Computed values

Calculations on Na2NbSe3 (P-1) with r2SCAN yield a splitting of the top two valence bands of 0.36 eV.
With r2SCAN, we obtain for BaAl2O(BO3)2 (R32) a splitting of the top two valence bands of 0.00 eV.
Calculations on LaNiSb (F-43m) with r2SCAN yield a splitting of the top two valence bands of 0.00 eV.
With r2SCAN, we obtain for Th2H2Se3 (Immm) a splitting of the top two valence bands of 0.72 eV.
Calculations on CaGa2P2 (R-3m) with r2SCAN yield a splitting of the top two valence bands of 1.50 eV.
With r²SCAN+rVV10, we obtain for C14H13N3 (P-1) a splitting of the top two valence bands of 0.03 eV.
With r2SCAN, we obtain for PON (Cc) a splitting of the top two valence bands of 0.44 eV.
With r2SCAN, we obtain for gamma-MnP4 a splitting of the top two valence bands of 0.00 eV.
Calculations on SrCaCdBi2 (Cmc21) with r²SCAN+rVV10 yield a splitting of the top two valence bands of 0.22 eV.
With r2SCAN, we obtain for ZnS2 (Pa-3) a splitting of the top two valence bands of 0.00 eV.
With r²SCAN+rVV10, we obtain for Sr5GeBi2 (Pnma) a splitting of the top two valence bands of 0.00 eV.
With r2SCAN, we obtain for SnTa(PO4)3 (R3c) a splitting of the top two valence bands of 0.03 eV.